| Crystal | System | Method | Remark | Result |
|---|---|---|---|---|
| Ge replacing Hf near the interface of an amorphous HfO2 layer on amorphous SiO2 | 0.1 Å into the amorphous HfO2 from interface 2, at a site bonded to 7 O | HSE06 hybrid DFT | one site in one model; includes a wider rearrangement of the stack; not converged with the cell's size; this method missed its lab check | Et − Ev (0/-2), a-HfO2 3.10 eV; energy from the 0/-2 transition level up to the amorphous HfO2 CBM 2.46 eV; Et − Ev (0/-2), a-SiO2 3.56 eV; energy from the 0/-2 transition level up to the amorphous SiO2 CBM 3.91 eV |
| O_i point defect near the interface of a-HfO2 on a-Al2O3 | 1.9 Å into the amorphous Al2O3 from interface 1, bonded to 1 Al + 2 Hf at charge +2, bonded to 2 Al + 1 Hf at charge -2 | HSE06 hybrid DFT | one site in one model; a metastable level; the defect moves or rebonds away from this site; its depth differs with its charge; this method missed its lab check | Et − Ev (0/-1), a-HfO2 3.14 eV; energy from the 0/-1 transition level up to the amorphous HfO2 CBM 2.42 eV; Et − Ev (0/-1), a-Al2O3 3.22 eV; energy from the 0/-1 transition level up to the amorphous Al2O3 CBM 2.22 eV |